Crystal & Symmetry & System & Method & Remark & Result & measured \\
\hline
WIrPt$_2$ & I-4m2 & - & r²SCAN & - & energy of formation -0.24 eV per atom & - \\
Cr3Si-type Nb$_3$Sb & - & (110) facet & r²SCAN & - & surface energy 2.07 J/m² & - \\
V$_5$Te$_6$ & C2/m & - & r²SCAN+rVV10 & - & density 6.40 g/cm³; energy above competing phases 41 meV/atom; cohesive energy 4.18 eV/atom & - \\
Cs$_3$LuH$_6$ & P2$_1$/c & - & HSE & - & calculated band gap 3.84 eV & - \\
CuAu-ordered CuGaS$_2$ & - & - & HSE & - & calculated band gap 1.79 eV & CuGaS2 (phase not stated): band gap = 2.53 eV (298 K, direct) \\
Ni$_9$Si & P-1 & - & r²SCAN & - & root-mean-square Fermi velocity 2.79 10⁵ m/s; plasma frequency along a 4.72 eV; plasma frequency along b 4.78 eV; plasma frequency along c 4.53 eV & - \\
KVCl$_3$ & P6$_3$/mmc & - & r²SCAN+rVV10 & - & volume 24.0 Å³ per atom & - \\
Ba$_3$BeO$_4$ & R-3c & - & HSE & - & calculated band gap 4.25 eV & - \\
PrPdTl & P-62m & - & r²SCAN & - & density 10.43 g/cm³; energy above competing phases -39 meV/atom; states at Fermi level 0.74 per eV per atom & - \\
Ce$_8$BiTh$_3$O$_{24}$ & P3m1 & - & HSE & - & calculated band gap 1.03 eV & - \\
Ta$_4$Ag$_3$Al$_4$C$_2$ & P-3m1 & - & r²SCAN, quasi-harmonic to first order & - & mean linear thermal expansion at 300 K by r2SCAN 10.1 10⁻⁶/K; mean linear thermal expansion from 300 to 1000 K by r2SCAN 10.9 10⁻⁶/K; mean Grüneisen parameter at 300 K by r2SCAN 1.91; thermal pressure coefficient at 300 K by r2SCAN 4.49 MPa/K; thermal expansion along a at 300 K by r2SCAN 9.7 10⁻⁶/K; thermal expansion along b at 300 K by r2SCAN 9.7 10⁻⁶/K & - \\
NiSeO$_4$ & Cmcm & (112) facet & r²SCAN+U+rVV10 & - & semilocal ionisation energy 8.42 eV; semilocal electron affinity 5.20 eV & - \\
LaNbO$_4$ & P2$_1$/c & (012) facet & r²SCAN & - & surface energy 0.87 J/m² & - \\
LiInSe$_2$ & I4$_1$/amd & - & r²SCAN & - & volume 22.0 Å³ per atom & - \\
Sc$_6$GeTe$_5$ & C2/m & - & r²SCAN & - & net moment 0.00 μB per atom & - \\
Co2NbGa & Fm-3m & double counting: fixed, kelvin: 600 & r²SCAN+DMFT at 600 K with a fixed double counting & - & magnetic ions' share of the states at the poorer edge of the gap by DMFT, taken as 0 if there is no gap or a wide band sets it 0.00 % & - \\
NbSiP & P4/nmm & - & r²SCAN & - & energy of formation -0.72 eV per atom & - \\
Sc$_5$Hf$_2$Ta$_3$Os$_{10}$ & I4/mmm & (112) facet & GGA-PBEsol & - & surface energy 3.26 J/m² & - \\
TaOCl$_2$ & C2/m & - & r²SCAN+rVV10 & - & density 5.59 g/cm³; energy above competing phases -3 meV/atom; cohesive energy 5.61 eV/atom & - \\
Cu$_5$Zr$_{12}$N$_{18}$ & P-62m & (0001) facet & r²SCAN & - & work function 5.38 eV & - \\
LiCu$_3$O$_4$ & P2/m & - & r²SCAN & - & calculated band gap 0.00 eV & - \\
Na$_2$Mo$_2$O$_7$ & C2/m & (021) facet & GGA-PBEsol & - & surface energy 0.27 J/m² & - \\
Y$_2$Bi$_4$O$_8$Te & P4$_2$/mcm & (001) facet & r²SCAN+rVV10 & perhaps lowered by a distortion & surface energy 0.70 J/m² & - \\
Ni$_8$FeO$_9$ & I4/mmm & - & r²SCAN+U & - & net moment 0.00 μB per atom & - \\